(110)-oriented cubic aluminum arsenide surface, 14.2 Å film
functional: HSE06@PBE
E_vac − E_VBM: 5.73 eV
measured: AlAs (F-43m): ionisation energy = 6 eV

monoclinic BiSbSe2Te (space group No. 12), two-dimensional (2D) nanosheet, 1 layer
functional: PBE+D3(BJ)
E_vac − E_VBM: 5.59 eV